Simulation summary

Compound & Symmetry & Case & Method & Near-Fermi-level density of states (DOS, window half-width ≈ 0.4 eV) [states/eV per atom] \\
\hline
Ba2CuGa3Al4 & C222, #21 & Ga-site Si (Si_Ga) (5-fold site), 1 in 9 & PBEsol & 0.359 \\
Hf3ZrTi2N6 & P1, #1 & neutral Hf vacancy (V_Hf) (site 2 of 3), 36-atom cell & optB88-vdW & 0.317 \\